Calculated properties

## cobalt aluminum silicide Co2AlSi2 (space group P-3m1), substitutional molybdenum on the cobalt site, sublattice concentration 1/12
MACE-MPA-0 (machine-learned potential) results
energy of substitution: 2.21 eV

## Hg4S2SeTe (space group Pmm2), As substituting for Se, 1 in 4
vdW-DF-cx results
remark: doubtful: it includes the strain energy of another functional's geometry
energy of substitution: 1.02 eV

## molybdenum vanadium tin sulfide Mo2VSnS8 (space group P3m1), substitutional indium on the molybdenum site (site 1 of 2), sublattice concentration 1/6
HSE06 results
remark: doubtful: it includes the strain energy of another functional's geometry
energy of substitution: 4.42 eV

## Yb-Hg compound YbHg (space group Pm-3m), substitutional scandium on the ytterbium site, sublattice concentration 1/16
SevenNet-0 (machine-learned potential) results
energy of substitution: 0.64 eV

## lead selenide PbSe2 (space group I4/mcm), substitutional gold on the lead site, sublattice concentration 1/8
HSE06 results
remark: doubtful: it includes the strain energy of another functional's geometry
energy of substitution: 2.28 eV

## chromium tantalum niobium carbide CrTa2NbC4 (space group R3m), substitutional tungsten on the niobium site, sublattice concentration 1/4
OFR2 results
remark: doubtful: it includes the strain energy of another functional's geometry
energy of substitution: 1.64 eV

## lanthanum gold germanide La2AuGe (space group P4/mmm), substitutional indium on the gold site, sublattice concentration 1/8
HSE06 results
remark: doubtful: it relaxed to a cell whose proportions differ from the given one's by over 8%
energy of substitution: 0.59 eV

## CaH2PbO2Br2 (space group Cm), substitutional iodine on the bromine site (site 2 of 2), sublattice concentration 1/8
HSE06 results
remark: doubtful: it includes the strain energy of another functional's geometry
energy of substitution: 0.60 eV

## In3Ga3N5As (space group Cm), substitutional oxygen on the nitrogen site (site 4 of 5), sublattice concentration 1/15
r2SCAN results
remark: doubtful
energy of substitution: -2.30 eV

## Y-Ir-In compound Y2IrIn (space group P4/mmm), substitutional cadmium on the indium site, sublattice concentration 1/8
PET-MAD-S 1.6 (machine-learned potential) results
energy of substitution: 0.42 eV

## K2MgCl2I2 (space group I4/mmm), substitutional tellurium on the chlorine site, sublattice concentration 1/10
HSE06 results
energy of substitution: 3.33 eV

## Mg-Rh-Ag compound Mg4RhAg (space group P4/mmm), substitutional zinc on the silver site, sublattice concentration 1/4
MS-PBEl results
remark: doubtful: it includes the strain energy of another functional's geometry
energy of substitution: 0.49 eV

## rhodium silver telluride RhAgTe4 (space group P2/m), substitutional cadmium on the silver site, sublattice concentration 1/4
LDA results
remark: doubtful: it includes the strain energy of another functional's geometry
energy of substitution: -0.34 eV

## Sc-Pt-Zn compound ScPt6Zn (space group P4/mmm), substitutional gallium on the zinc site, sublattice concentration 1/4
PET-MAD-S 1.6 (machine-learned potential) results
energy of substitution: -0.36 eV

## tin titanium oxide SnTiO3 (space group P-1), substitutional gallium on the titanium site, sublattice concentration 1/6
HSE06 results
remark: doubtful: it includes the strain energy of another functional's geometry
energy of substitution: 5.29 eV

## Al4Zr2C5 (space group R-3m), Mo substituting for Zr, 1 in 6
PBEsol results
energy of substitution: 2.13 eV

## Ba-Pt-Cu compound BaPtCu (space group P-6m2), substitutional strontium on the barium site, sublattice concentration 1/8
r²SCAN+D3(BJ)-ATM results
energy of substitution: -0.05 eV

## Zr4N (space group Pm-3m), O substituting for N, 1 in 8
r²SCAN+rVV10 results
energy of substitution: -2.15 eV

## ilmenite-type NiTiO3, substitutional platinum on the nickel site, sublattice concentration 1/8
HSE06 results
remark: not the ground state; doubtful: it includes the strain energy of another functional's geometry
energy of substitution: 4.56 eV

## Co-Ga compound CoGa5 (space group I4/mcm), substitutional cadmium on the gallium site (2-fold site), sublattice concentration 1/20
LDA results
remark: doubtful: it includes the strain energy of another functional's geometry
energy of substitution: 0.94 eV

## BaWN3 (space group P1), C substituting for N (site 5 of 6), 1 in 18
r²SCAN+rVV10 results
energy of substitution: 1.38 eV

## Ti4AuAsN2 (space group P-6m2), substitutional tin on the arsenic site, sublattice concentration 1/4
optB88-vdW results
remark: doubtful: it includes the strain energy of another functional's geometry
energy of substitution: 1.83 eV

## manganese palladium sulfide MnPd5S (space group P4/mmm), substitutional magnesium on the manganese site, sublattice concentration 1/4
r²SCAN+rVV10 results
energy of substitution: -0.55 eV

## M-type LuTaO4 (space group C2/c), substitutional yttrium on the lutetium site, sublattice concentration 1/4
r²SCAN+D3(BJ) results
energy of substitution: -0.22 eV